DFT results

Within PBEsol+D3(BJ), HgLiAgSiTe$_4$ (No. 82) is found to have an E$_f$ of -0.14 eV/atom. Cu$_2$YLaO$_4$ (No. 187) (SL with (m, n) = (2, 2)) was studied in r2SCAN, where its E$_f$ equals -2.56 eV/atom. AuVHf$_2$ (No. 123) was studied in r2SCAN, where its E$_f$ equals -0.24 eV/atom. ZrHf$_3$S$_8$ (No. 10) was studied in r2SCAN, where its E$_f$ equals -1.72 eV/atom. Within LDA, In$_8$AuAg$_3$ (No. 221) is found to have an E$_f$ of -0.12 eV/atom. Within HSE06, Ta$_3$Se (No. 223) is found to have an E$_f$ of -0.02 eV/atom. AuGaS2 (P42/m) was studied in r2SCAN, where its E$_f$ equals -0.52 eV/atom. Within PBEsol, TaTiBa$_2$O$_6$ (No. 123) is found to have an E$_f$ of -3.18 eV/atom. Within r²SCAN+D3(BJ)-ATM, HgCdO$_2$ (No. 194) is found to have an E$_f$ of -0.86 eV/atom. Within SevenNet-l3i5 (machine-learned potential), BiLaSr$_2$O$_6$ (No. 148) is found to have an E$_f$ of -2.38 eV/atom. RuPdCaGe$_2$ (No. 119) was studied in PBEsol, where its E$_f$ equals -0.65 eV/atom. Within HSE06, CdAg$_2$SiSe$_4$ (No. 121) is found to have an E$_f$ of -0.47 eV/atom.